Relaxed structures from a DFT study of C on Si's site at the Si core of the basal 90° Shockley partial in SiC (P63mc)

They can include metastable forms and reference structures, such as a clean host or a free molecule. Learned potentials proposed many of the starting structures, and made any amorphous part.

The defect in the dipole's cell (C449Si447), relaxed in r2SCAN:
896
Lattice="19.5527 -20.1928 -1.5565 17.7566 20.1928 1.5522 0 0 12.3107" pbc="T T T"
Si 8.974 -2.389 -0.185
C 8.89 -5.508 -0.063
C 17.574 -17.964 -0.013
Si 19.365 -17.341 -0.009
C 19.453 -15.449 -0.01
Si 15.937 -14.795 -0.008
Si 21.241 -14.824 -0.011
C 15.968 -12.906 -0.009
C 21.282 -12.921 -0.013
Si 14.199 -12.29 -0.007
Si 19.511 -12.288 -0.012
Si 24.852 -12.309 -0.02
C 14.202 -10.413 -0.008
C 19.52 -10.396 -0.011
C 24.865 -10.397 -0.015
Si 12.428 -9.798 -0.012
Si 17.742 -9.766 -0.01
Si 23.083 -9.755 -0.013
Si 28.433 -9.758 -0.016
C 12.411 -7.923 -0.018
C 17.72 -7.874 -0.01
C 23.076 -7.844 -0.01
C 28.442 -7.828 -0.01
Si 8.884 -7.358 -0.034
Si 14.17 -7.287 -0.011
Si 19.489 -7.241 -0.01
Si 24.858 -7.196 -0.009
Si 30.234 -7.2 -0.017
C 14.129 -5.409 -0.009
C 19.436 -5.351 -0.008
C 24.829 -5.284 -0.004
C 30.259 -5.282 -0.02
Si 10.644 -4.891 -0.019
Si 5.409 -4.814 -0.021
Si 15.873 -4.75 -0.007
Si 21.201 -4.706 -0.01
Si 32.077 -4.679 -0.011
Si 26.618 -4.614 0.031
C 10.653 -3.059 -0.009
C 5.49 -2.928 -0.019
C 15.774 -2.859 0
C 21.086 -2.811 -0.012
C 32.155 -2.769 -0.015
Si 13.989 -2.256 0.003
Si 3.789 -2.239 0.01
Si 19.266 -2.198 -0.006
Si 24.642 -2.115 0.011
Si 30.366 -2.084 -0.016
C 13.786 -0.368 0.027
C 19.058 -0.313 -0.003
C 36.009 -0.301 -0.006
C 26.563 -2.68 0.091
C 4.053 -0.346 0.07
Si 5.931 0.243 0.122
Si 11.992 0.227 0.07
Si 27.171 0.537 0.368
Si 9.406 0.203 1.201
C 8.072 -3.03 1.362
Si 25.088 0.527 1.403
C 8.968 2.095 1.412
C 20.227 -17.979 1.533
Si 22.037 -17.362 1.536
C 22.118 -15.466 1.529
C 16.805 -15.432 1.527
Si 23.918 -14.851 1.521
Si 18.583 -14.808 1.527
C 13.308 -12.917 1.529
C 18.622 -12.912 1.527
C 23.953 -12.938 1.521
Si 16.855 -12.282 1.527
Si 22.178 -12.295 1.525
C 11.549 -10.42 1.527
C 16.859 -10.399 1.527
C 22.19 -10.394 1.526
C 27.54 -10.406 1.522
Si 9.774 -9.815 1.524
Si 15.083 -9.782 1.527
Si 20.408 -9.762 1.528
Si 25.76 -9.753 1.524
C 9.765 -7.949 1.512
C 15.062 -7.898 1.526
C 20.391 -7.862 1.529
C 25.762 -7.83 1.529
Si 11.529 -7.331 1.526
Si 16.823 -7.259 1.529
Si 22.167 -7.225 1.529
Si 27.548 -7.184 1.534
C 6.257 -5.46 1.515
C 11.509 -5.469 1.529
C 16.772 -5.373 1.531
C 22.118 -5.331 1.53
C 27.556 -5.264 1.546
Si 8.03 -4.88 1.457
Si 13.241 -4.79 1.529
Si 18.526 -4.727 1.531
Si 23.891 -4.675 1.533
Si 29.382 -4.649 1.532
C 2.888 -2.871 1.541
C 13.167 -2.899 1.541
C 18.412 -2.834 1.533
C 23.775 -2.781 1.534
C 29.449 -2.75 1.536
Si 6.372 -2.36 1.526
Si 11.396 -2.313 1.526
Si 16.61 -2.218 1.541
Si 21.939 -2.175 1.532
Si 33.116 -2.167 1.528
C 21.695 -0.293 1.53
C 33.36 -0.277 1.501
Si 19.897 0.327 1.54
Si 35.16 0.338 1.524
C 14.385 2.177 1.549
C 19.733 2.22 1.542
Si 5.18 2.797 1.544
Si 10.753 2.757 1.514
Si 16.157 2.821 1.545
Si 21.479 2.864 1.541
C 5.247 4.698 1.535
C 10.688 4.66 1.53
C 16.07 4.712 1.542
C 21.4 4.748 1.546
C 31.922 4.782 1.545
Si 7.056 5.308 1.508
Si 12.47 5.316 1.538
Si 17.841 5.355 1.542
C 7.077 7.231 1.526
C 12.444 7.228 1.54
C 17.799 7.25 1.543
C 23.12 7.28 1.548
Si 10.655 7.856 1.537
Si 16.014 7.871 1.542
Si 21.344 7.886 1.544
C 10.658 9.775 1.541
C 16.007 9.766 1.543
C 21.33 9.764 1.543
C 26.648 9.764 1.54
Si 14.229 10.405 1.543
Si 19.559 10.396 1.543
Si 24.871 10.376 1.54
C 24.868 12.245 1.535
C 14.251 12.312 1.546
C 19.572 12.287 1.544
Si 16.04 12.932 1.546
Si 21.348 12.897 1.542
C 16.095 14.827 1.548
C 21.389 14.78 1.543
Si 17.891 15.451 1.549
Si 27.656 -2.085 1.611
C 11.156 -0.423 1.592
C 1.343 -0.316 1.55
C 16.393 -0.332 1.557
Si 3.151 0.302 1.567
Si 14.572 0.284 1.582
Si 29.903 0.441 1.567
C 3.35 2.194 1.55
C 24.959 2.382 1.57
Si 31.819 2.907 1.58
Si 26.723 2.999 1.625
C 26.667 4.846 1.574
Si 23.151 5.402 1.552
Si 28.438 5.408 1.569
C 28.436 7.287 1.559
Si 26.658 7.899 1.553
C 18.003 17.348 1.555
Si 16.254 17.997 1.552
C 28.145 -0.23 1.746
C 29.995 2.377 1.729
C 6.745 -0.524 1.758
C 8.277 -0.529 2.471
Si 8.808 -2.36 2.905
Si 8.883 -7.345 3.045
C 8.879 -5.484 3.02
Si 10.618 -4.835 3.049
Si 24.682 -2.12 3.044
C 24.414 -0.24 2.999
C 30.824 -0.246 3.015
Si 22.56 0.358 3.048
Si 7.941 2.719 2.971
C 7.954 4.642 3.025
C 17.568 -17.963 3.066
Si 19.361 -17.34 3.07
C 19.45 -15.448 3.067
Si 15.947 -14.782 3.065
Si 21.239 -14.822 3.066
C 15.974 -12.899 3.066
C 21.281 -12.92 3.064
Si 14.202 -12.292 3.065
Si 19.509 -12.288 3.066
Si 24.854 -12.311 3.058
C 14.204 -10.416 3.064
C 19.519 -10.396 3.067
C 24.867 -10.398 3.063
Si 12.431 -9.803 3.064
Si 17.741 -9.768 3.067
Si 23.084 -9.756 3.065
Si 28.433 -9.757 3.064
C 12.418 -7.933 3.06
C 17.719 -7.875 3.068
C 23.076 -7.844 3.067
C 28.442 -7.827 3.073
Si 14.172 -7.288 3.063
Si 19.488 -7.242 3.068
Si 24.858 -7.198 3.068
Si 30.234 -7.201 3.075
C 14.132 -5.41 3.064
C 19.434 -5.353 3.07
C 24.831 -5.287 3.068
C 30.261 -5.283 3.083
Si 5.409 -4.82 3.064
Si 15.873 -4.749 3.07
Si 21.198 -4.708 3.069
Si 32.086 -4.691 3.074
Si 26.621 -4.617 3.075
C 5.496 -2.942 3.072
C 10.575 -2.94 3.056
C 15.77 -2.855 3.077
C 21.08 -2.816 3.069
C 32.181 -2.797 3.078
C 26.57 -2.684 3.08
Si 3.784 -2.248 3.08
Si 13.979 -2.25 3.085
Si 19.263 -2.2 3.073
Si 30.411 -2.103 3.069
C 13.7 -0.367 3.139
C 3.972 -0.35 3.11
C 19.048 -0.316 3.072
C 35.999 -0.3 3.075
Si 5.765 0.239 3.146
Si 0.502 0.322 3.093
Si 17.249 0.31 3.085
Si 32.564 0.365 3.051
C 6.067 2.131 3.067
C 11.663 2.119 3.086
C 17.075 2.204 3.081
C 22.37 2.246 3.08
C 32.711 2.257 3.076
Si 13.455 2.782 3.089
Si 18.831 2.843 3.078
Si 24.09 2.928 3.099
Si 34.481 2.872 3.077
C 29.276 3.015 3.106
C 29.299 4.645 3.088
C 13.378 4.681 3.08
C 18.744 4.73 3.08
C 24.035 4.798 3.101
Si 9.759 5.28 3.064
Si 15.159 5.335 3.082
Si 20.504 5.373 3.082
Si 25.787 5.441 3.108
Si 31.049 5.388 3.084
C 9.758 7.21 3.074
C 15.123 7.24 3.081
C 20.465 7.261 3.083
C 25.769 7.305 3.092
Si 7.978 7.865 3.069
Si 13.334 7.862 3.081
Si 18.685 7.878 3.082
Si 23.995 7.9 3.086
Si 29.311 7.91 3.084
C 13.332 9.77 3.082
C 18.673 9.765 3.082
C 23.985 9.766 3.08
Si 11.553 10.422 3.081
Si 16.899 10.4 3.082
Si 22.213 10.388 3.081
C 11.568 12.348 3.084
C 16.918 12.299 3.084
C 22.218 12.268 3.08
Si 18.7 12.918 3.084
Si 23.992 12.864 3.074
Si 13.366 12.956 3.083
C 18.753 14.808 3.086
C 13.41 14.858 3.084
Si 20.539 15.427 3.084
Si 15.221 15.471 3.087
C 15.326 17.369 3.088
Si 18.91 17.98 3.094
Si 11.821 0.218 3.187
C 27.743 2.468 3.156
Si 27.9 0.602 3.438
Si 8.339 0.212 4.293
Si 29.969 0.579 4.442
C 30.05 2.469 4.448
C 8.057 -3.009 4.496
C 8.796 2.081 4.502
C 20.225 -17.978 4.608
Si 22.033 -17.359 4.611
C 22.117 -15.464 4.603
C 16.799 -15.433 4.605
Si 18.579 -14.81 4.606
Si 23.917 -14.849 4.596
C 13.324 -12.895 4.609
C 18.62 -12.914 4.605
C 23.952 -12.938 4.597
Si 16.854 -12.282 4.606
Si 22.177 -12.295 4.602
C 11.548 -10.422 4.601
C 16.858 -10.399 4.606
C 22.19 -10.394 4.604
C 27.539 -10.408 4.599
Si 9.774 -9.815 4.598
Si 15.082 -9.781 4.603
Si 20.408 -9.761 4.605
Si 25.76 -9.752 4.602
C 9.766 -7.951 4.584
C 15.061 -7.896 4.603
C 20.392 -7.86 4.607
C 25.761 -7.828 4.607
Si 11.528 -7.328 4.589
Si 16.822 -7.259 4.606
Si 22.169 -7.222 4.607
Si 27.544 -7.175 4.612
C 6.257 -5.465 4.597
C 11.507 -5.463 4.582
C 16.77 -5.373 4.609
C 22.125 -5.325 4.608
C 27.534 -5.239 4.624
Si 8.021 -4.871 4.556
Si 13.248 -4.801 4.603
Si 18.525 -4.727 4.609
Si 23.902 -4.668 4.606
Si 29.338 -4.598 4.608
C 2.89 -2.865 4.621
C 13.182 -2.921 4.612
C 18.411 -2.835 4.612
C 23.809 -2.766 4.598
C 29.335 -2.623 4.602
Si 11.415 -2.367 4.626
Si 6.376 -2.301 4.609
Si 16.611 -2.218 4.616
Si 21.95 -2.173 4.601
Si 33.126 -2.169 4.608
C 1.358 -0.316 4.641
C 16.407 -0.332 4.623
C 21.696 -0.293 4.578
C 33.359 -0.278 4.606
Si 14.597 0.286 4.64
Si 19.895 0.327 4.6
Si 35.157 0.339 4.617
Si 25.132 0.389 4.592
C 3.364 2.189 4.635
C 14.4 2.18 4.622
C 19.728 2.22 4.615
C 25.006 2.286 4.61
Si 10.684 2.684 4.598
Si 5.2 2.782 4.628
Si 16.165 2.824 4.62
Si 21.473 2.864 4.614
Si 31.847 2.947 4.578
C 10.655 4.62 4.61
C 5.255 4.688 4.615
C 16.074 4.714 4.619
C 21.398 4.75 4.62
C 31.942 4.81 4.619
Si 7.063 5.295 4.587
Si 12.453 5.296 4.616
Si 17.843 5.356 4.62
Si 23.145 5.414 4.627
Si 28.438 5.401 4.616
C 7.08 7.223 4.604
C 12.436 7.217 4.617
C 17.801 7.251 4.62
C 23.117 7.288 4.625
C 28.435 7.282 4.61
Si 10.653 7.856 4.614
Si 16.015 7.871 4.62
Si 21.341 7.889 4.622
Si 26.658 7.899 4.624
C 10.658 9.776 4.618
C 16.007 9.767 4.621
C 21.328 9.766 4.62
C 26.648 9.762 4.616
Si 14.23 10.407 4.62
Si 19.558 10.396 4.621
Si 24.872 10.378 4.618
C 24.869 12.249 4.612
C 14.25 12.316 4.622
C 19.571 12.286 4.622
Si 16.04 12.933 4.623
Si 21.347 12.897 4.62
C 16.094 14.827 4.625
C 21.388 14.778 4.621
Si 17.891 15.452 4.626
C 18.002 17.35 4.632
Si 16.252 17.997 4.63
Si 27.385 -2.049 4.667
C 6.593 -0.404 4.688
Si 3.178 0.298 4.667
Si 26.727 2.984 4.661
C 26.664 4.836 4.652
C 11.025 -0.536 4.836
C 26.909 -0.21 4.788
C 9.483 -0.556 5.512
Si 8.974 -2.389 5.97
C 17.559 -17.961 6.135
Si 19.357 -17.341 6.143
C 19.45 -15.449 6.145
Si 15.937 -14.794 6.144
Si 21.24 -14.824 6.144
C 15.97 -12.905 6.145
C 21.282 -12.921 6.142
Si 14.205 -12.277 6.145
Si 19.51 -12.288 6.143
Si 24.852 -12.309 6.135
C 14.203 -10.405 6.143
C 19.519 -10.396 6.144
C 24.865 -10.397 6.141
Si 12.427 -9.798 6.141
Si 17.741 -9.766 6.144
Si 23.083 -9.755 6.143
Si 28.433 -9.758 6.139
C 12.41 -7.923 6.136
C 17.72 -7.874 6.145
C 23.076 -7.843 6.145
C 28.442 -7.828 6.146
Si 8.883 -7.357 6.12
Si 14.17 -7.287 6.143
Si 19.489 -7.241 6.146
Si 24.858 -7.195 6.146
Si 30.234 -7.2 6.138
C 8.89 -5.508 6.092
C 14.129 -5.409 6.146
C 19.436 -5.351 6.147
C 30.259 -5.282 6.134
Si 10.645 -4.891 6.136
Si 5.409 -4.814 6.134
Si 15.873 -4.751 6.148
Si 21.201 -4.706 6.146
Si 32.078 -4.681 6.143
C 10.653 -3.059 6.146
C 5.49 -2.927 6.136
C 21.086 -2.811 6.143
C 32.157 -2.771 6.137
Si 19.266 -2.198 6.149
Si 30.369 -2.088 6.117
C 24.241 -0.257 6.097
C 30.632 -0.182 6.063
Si 22.497 0.351 6.125
Si 32.487 0.38 6.118
C 11.69 2.12 6.141
C 22.366 2.246 6.143
C 32.655 2.264 6.132
Si 7.952 2.723 6.09
Si 24.092 2.933 6.143
Si 34.457 2.871 6.147
Si 29.262 2.956 6.132
C 7.958 4.645 6.125
Si 9.759 5.283 6.144
Si 7.978 7.864 6.146
C 24.83 -5.282 6.151
Si 26.619 -4.61 6.183
C 15.774 -2.859 6.155
C 26.566 -2.672 6.24
Si 13.988 -2.256 6.158
Si 3.789 -2.239 6.166
Si 24.644 -2.112 6.164
C 13.786 -0.368 6.182
C 4.053 -0.346 6.227
C 19.058 -0.313 6.151
C 36.008 -0.301 6.15
Si 11.992 0.227 6.226
Si 0.496 0.323 6.168
Si 17.244 0.31 6.165
C 6.097 2.14 6.184
C 17.073 2.203 6.162
C 27.519 2.36 6.232
Si 13.467 2.794 6.153
Si 18.831 2.84 6.157
C 13.383 4.688 6.155
C 18.745 4.728 6.159
C 24.035 4.801 6.157
C 29.295 4.82 6.172
Si 15.162 5.339 6.156
Si 20.505 5.371 6.16
Si 25.788 5.442 6.182
Si 31.064 5.422 6.16
C 9.759 7.212 6.152
C 15.125 7.241 6.158
C 20.465 7.26 6.161
C 25.773 7.307 6.168
Si 13.335 7.861 6.155
Si 18.685 7.878 6.16
Si 23.997 7.901 6.163
Si 29.311 7.905 6.155
C 13.334 9.768 6.158
C 18.673 9.765 6.16
C 23.985 9.767 6.158
Si 11.555 10.418 6.158
Si 16.899 10.4 6.16
Si 22.212 10.388 6.158
C 11.574 12.336 6.162
C 16.918 12.299 6.162
C 22.217 12.268 6.158
Si 18.7 12.919 6.161
Si 23.992 12.862 6.153
Si 13.368 12.953 6.164
C 18.753 14.81 6.164
C 13.416 14.854 6.168
Si 20.539 15.43 6.163
Si 15.224 15.469 6.166
C 15.333 17.367 6.169
Si 18.912 17.981 6.175
Si 5.931 0.242 6.278
Si 27.174 0.546 6.523
Si 9.406 0.203 7.357
C 8.072 -3.03 7.518
Si 8.03 -4.88 7.612
Si 25.084 0.536 7.556
C 8.968 2.095 7.568
C 20.219 -17.979 7.688
Si 22.032 -17.362 7.691
C 22.116 -15.466 7.684
C 16.803 -15.431 7.683
Si 23.917 -14.851 7.677
Si 18.581 -14.808 7.683
C 13.326 -12.883 7.684
C 18.622 -12.912 7.682
C 23.952 -12.939 7.676
Si 16.856 -12.282 7.682
Si 22.177 -12.295 7.68
C 11.548 -10.414 7.683
C 16.859 -10.399 7.682
C 22.19 -10.394 7.682
C 27.54 -10.406 7.677
Si 9.772 -9.811 7.68
Si 15.083 -9.779 7.683
Si 20.407 -9.762 7.683
Si 25.76 -9.752 7.68
C 9.764 -7.946 7.667
C 15.062 -7.896 7.681
C 20.391 -7.862 7.684
C 25.762 -7.829 7.684
Si 11.529 -7.33 7.681
Si 16.823 -7.258 7.684
Si 22.167 -7.225 7.684
Si 27.549 -7.182 7.688
C 6.257 -5.458 7.671
C 11.509 -5.468 7.684
C 16.772 -5.373 7.687
C 22.119 -5.329 7.686
C 27.557 -5.26 7.7
Si 13.242 -4.791 7.685
Si 18.526 -4.727 7.686
Si 23.892 -4.673 7.687
Si 29.385 -4.646 7.686
C 2.887 -2.871 7.697
C 13.168 -2.899 7.696
C 18.412 -2.833 7.689
C 23.777 -2.778 7.688
C 29.455 -2.746 7.685
Si 6.372 -2.36 7.681
Si 11.396 -2.313 7.681
Si 16.61 -2.218 7.696
Si 21.94 -2.174 7.686
Si 33.113 -2.165 7.681
C 11.156 -0.423 7.747
C 1.341 -0.316 7.707
C 16.393 -0.332 7.713
C 21.698 -0.291 7.682
C 33.352 -0.271 7.653
Si 3.15 0.302 7.723
Si 14.572 0.284 7.738
Si 19.898 0.328 7.693
Si 35.153 0.34 7.678
Si 29.923 0.407 7.676
C 3.349 2.194 7.707
C 14.385 2.177 7.705
C 19.735 2.22 7.694
C 30.078 2.297 7.693
C 24.918 2.387 7.705
Si 5.179 2.796 7.7
Si 10.753 2.757 7.67
Si 16.158 2.821 7.7
Si 21.482 2.864 7.691
Si 31.848 2.899 7.694
C 5.247 4.697 7.691
C 10.688 4.66 7.685
C 16.071 4.712 7.697
C 21.402 4.748 7.699
C 26.667 4.847 7.731
C 31.92 4.782 7.699
Si 7.055 5.308 7.663
Si 12.47 5.316 7.694
Si 17.841 5.355 7.698
Si 23.152 5.401 7.706
Si 28.427 5.456 7.704
C 7.077 7.231 7.681
C 12.444 7.228 7.695
C 17.8 7.25 7.698
C 23.122 7.28 7.702
C 28.427 7.319 7.698
Si 10.655 7.856 7.692
Si 16.014 7.871 7.698
Si 21.344 7.885 7.7
Si 26.652 7.913 7.704
C 10.658 9.775 7.696
C 16.007 9.766 7.699
C 21.33 9.763 7.698
C 26.644 9.774 7.695
Si 14.23 10.405 7.699
Si 19.559 10.395 7.699
Si 24.868 10.38 7.696
C 24.866 12.248 7.691
C 14.251 12.312 7.702
C 19.572 12.287 7.7
Si 16.04 12.932 7.702
Si 21.348 12.898 7.697
C 16.095 14.827 7.704
C 21.389 14.78 7.698
Si 17.891 15.451 7.705
C 18.003 17.348 7.711
Si 16.254 17.997 7.707
Si 27.66 -2.084 7.76
Si 26.668 2.994 7.759
C 6.745 -0.524 7.913
C 28.156 -0.232 7.891
C 8.277 -0.529 8.627
Si 8.808 -2.36 9.061
Si 7.941 2.719 9.127
C 17.557 -17.961 9.227
Si 19.355 -17.34 9.227
C 19.448 -15.448 9.223
Si 15.947 -14.781 9.224
Si 21.238 -14.823 9.222
C 15.976 -12.897 9.223
C 21.28 -12.92 9.22
Si 14.208 -12.279 9.225
Si 19.509 -12.288 9.222
Si 24.854 -12.311 9.213
C 14.206 -10.407 9.223
C 19.519 -10.396 9.222
C 24.867 -10.398 9.218
Si 12.43 -9.802 9.223
Si 17.74 -9.768 9.223
Si 23.084 -9.755 9.221
Si 28.433 -9.757 9.219
C 12.417 -7.933 9.216
C 17.719 -7.875 9.223
C 23.076 -7.844 9.223
C 28.442 -7.826 9.228
Si 8.883 -7.344 9.201
Si 14.172 -7.288 9.22
Si 19.488 -7.242 9.223
Si 24.859 -7.197 9.223
Si 30.234 -7.199 9.23
C 8.879 -5.483 9.176
C 14.132 -5.41 9.22
C 19.434 -5.352 9.225
C 24.832 -5.286 9.223
C 30.261 -5.28 9.239
Si 5.409 -4.82 9.22
Si 10.618 -4.835 9.205
Si 15.873 -4.749 9.226
Si 21.199 -4.707 9.224
Si 32.086 -4.689 9.229
Si 26.622 -4.616 9.229
C 5.496 -2.942 9.228
C 10.575 -2.94 9.211
C 15.77 -2.855 9.232
C 21.081 -2.815 9.224
C 32.179 -2.793 9.234
C 26.572 -2.684 9.232
Si 3.784 -2.248 9.236
Si 13.98 -2.25 9.24
Si 19.264 -2.199 9.228
Si 24.684 -2.117 9.198
Si 30.41 -2.1 9.226
C 19.049 -0.315 9.226
C 35.993 -0.297 9.231
C 24.414 -0.235 9.154
C 30.814 -0.236 9.173
Si 0.498 0.322 9.249
Si 17.25 0.31 9.24
Si 22.558 0.36 9.203
Si 32.557 0.368 9.209
C 6.067 2.131 9.222
C 11.664 2.119 9.241
C 17.077 2.204 9.236
C 22.361 2.246 9.236
C 32.698 2.261 9.232
Si 13.455 2.782 9.244
Si 18.834 2.843 9.233
Si 34.473 2.874 9.232
C 7.954 4.642 9.181
C 13.379 4.681 9.235
C 18.746 4.729 9.236
C 29.301 4.853 9.24
Si 9.759 5.28 9.22
Si 15.159 5.335 9.237
Si 20.506 5.372 9.238
Si 31.07 5.437 9.238
C 9.758 7.21 9.23
C 15.123 7.24 9.237
C 20.466 7.261 9.238
C 25.772 7.309 9.248
Si 7.978 7.865 9.224
Si 13.334 7.862 9.236
Si 18.685 7.877 9.237
Si 23.996 7.901 9.242
Si 29.31 7.916 9.239
C 13.332 9.77 9.238
C 18.673 9.765 9.237
C 23.984 9.767 9.236
Si 11.553 10.423 9.236
Si 16.899 10.4 9.238
Si 22.212 10.389 9.236
C 11.568 12.348 9.24
C 16.919 12.299 9.24
C 22.217 12.269 9.235
Si 18.7 12.919 9.239
Si 23.991 12.866 9.229
Si 13.366 12.957 9.239
C 18.753 14.809 9.242
C 13.409 14.858 9.24
Si 20.539 15.427 9.24
Si 15.22 15.472 9.242
C 15.324 17.371 9.243
C 3.971 -0.35 9.265
C 13.7 -0.367 9.295
Si 5.765 0.239 9.301
Si 11.822 0.218 9.342
C 27.529 2.379 9.305
Si 24.077 2.929 9.257
Si 29.275 3.004 9.251
C 24.035 4.799 9.257
Si 25.786 5.444 9.264
Si 18.91 17.98 9.25
Si 27.877 0.568 9.598
Si 8.339 0.212 10.448
Si 29.964 0.552 10.637
C 9.766 -7.951 10.74
Si 11.528 -7.328 10.746
C 11.507 -5.463 10.738
Si 8.021 -4.871 10.712
C 8.057 -3.009 10.651
C 21.696 -0.292 10.734
C 8.796 2.081 10.657
Si 7.063 5.295 10.743
C 20.225 -17.978 10.762
Si 22.033 -17.359 10.765
C 22.117 -15.464 10.758
C 16.799 -15.433 10.764
Si 18.58 -14.81 10.763
Si 23.917 -14.849 10.752
C 13.324 -12.895 10.762
C 18.621 -12.913 10.762
C 23.952 -12.937 10.752
Si 16.854 -12.282 10.764
Si 22.177 -12.295 10.757
C 11.548 -10.423 10.763
C 16.859 -10.399 10.763
C 22.19 -10.394 10.759
C 27.539 -10.407 10.754
Si 9.774 -9.816 10.756
Si 15.082 -9.781 10.763
Si 20.408 -9.761 10.761
Si 25.76 -9.752 10.758
C 15.061 -7.896 10.761
C 20.392 -7.86 10.762
C 25.761 -7.827 10.762
Si 16.822 -7.258 10.762
Si 22.169 -7.222 10.762
Si 27.544 -7.174 10.768
C 6.258 -5.465 10.753
C 16.771 -5.373 10.764
C 22.125 -5.324 10.763
C 27.535 -5.238 10.78
Si 13.248 -4.801 10.759
Si 18.525 -4.727 10.765
Si 23.903 -4.667 10.761
Si 29.339 -4.595 10.766
C 2.89 -2.865 10.776
C 13.182 -2.921 10.768
C 18.411 -2.834 10.767
C 23.81 -2.765 10.753
C 29.337 -2.616 10.765
Si 11.415 -2.367 10.781
Si 6.376 -2.301 10.764
Si 16.611 -2.218 10.771
Si 21.951 -2.172 10.757
Si 33.123 -2.165 10.766
Si 27.38 -2.06 10.828
C 6.593 -0.404 10.843
C 1.357 -0.316 10.795
C 16.407 -0.332 10.778
C 33.35 -0.273 10.768
Si 3.177 0.298 10.821
Si 14.597 0.286 10.795
Si 19.895 0.327 10.756
Si 35.151 0.341 10.775
Si 25.122 0.387 10.755
C 3.363 2.189 10.789
C 14.401 2.18 10.778
C 19.73 2.22 10.774
C 24.966 2.284 10.789
C 30.133 2.399 10.802
Si 10.684 2.684 10.753
Si 5.199 2.782 10.782
Si 16.166 2.824 10.775
Si 21.474 2.864 10.776
Si 31.882 2.94 10.78
Si 26.675 2.973 10.834
C 10.655 4.62 10.765
C 5.254 4.687 10.77
C 16.075 4.714 10.774
C 21.399 4.749 10.778
C 26.665 4.832 10.806
C 31.939 4.81 10.776
Si 12.453 5.296 10.771
Si 17.844 5.356 10.775
Si 23.146 5.412 10.785
Si 28.426 5.446 10.79
C 7.08 7.223 10.759
C 12.436 7.217 10.773
C 17.801 7.251 10.776
C 23.118 7.287 10.781
C 28.426 7.313 10.781
Si 10.653 7.857 10.769
Si 16.015 7.871 10.775
Si 21.342 7.888 10.778
Si 26.653 7.912 10.784
C 10.658 9.776 10.773
C 16.007 9.767 10.776
C 21.329 9.765 10.776
C 26.644 9.771 10.772
Si 14.23 10.408 10.776
Si 19.558 10.396 10.776
Si 24.869 10.382 10.773
C 14.25 12.316 10.778
C 19.571 12.286 10.777
C 24.867 12.252 10.767
Si 16.04 12.933 10.778
Si 21.347 12.897 10.775
C 16.093 14.829 10.781
C 21.388 14.778 10.777
Si 17.89 15.453 10.781
C 18 17.352 10.788
Si 16.249 17.999 10.785
C 11.025 -0.536 10.991
C 26.896 -0.231 10.952
C 9.483 -0.556 11.668
Si 7.952 2.723 12.245
C 24.235 -0.261 12.258
C 30.624 -0.175 12.263
Si 0.496 0.323 12.322
Si 17.244 0.31 12.321
Si 22.494 0.35 12.285
Si 32.485 0.381 12.29
C 6.097 2.14 12.338
C 11.69 2.12 12.296
C 17.073 2.203 12.317
C 22.365 2.246 12.314
C 32.663 2.263 12.333
Si 13.467 2.794 12.308
Si 18.831 2.84 12.314
Si 24.091 2.93 12.322
Si 34.461 2.87 12.324
C 7.958 4.645 12.28
C 13.383 4.688 12.31
C 18.744 4.728 12.315
C 24.035 4.798 12.318
C 29.293 4.822 12.325
Si 9.759 5.284 12.299
Si 15.162 5.339 12.311
Si 20.505 5.371 12.317
Si 25.788 5.44 12.338
Si 31.063 5.422 12.318
C 9.759 7.212 12.307
C 15.125 7.241 12.313
C 20.465 7.26 12.316
C 25.773 7.306 12.325
Si 7.978 7.865 12.301
Si 13.335 7.861 12.31
Si 18.685 7.878 12.315
Si 23.997 7.9 12.32
Si 29.311 7.904 12.323
C 13.334 9.768 12.313
C 18.673 9.765 12.315
C 23.985 9.767 12.313
Si 11.555 10.418 12.313
Si 16.899 10.4 12.315
Si 22.213 10.388 12.314
C 11.573 12.337 12.317
C 16.918 12.299 12.317
C 22.218 12.268 12.313
Si 18.7 12.919 12.317
Si 23.992 12.862 12.309
Si 13.368 12.954 12.319
C 18.753 14.81 12.319
C 13.415 14.855 12.323
Si 20.539 15.43 12.318
Si 15.223 15.471 12.321
C 15.33 17.369 12.325
Si 18.911 17.981 12.33
C 27.519 2.352 12.383
Si 29.261 2.958 12.381
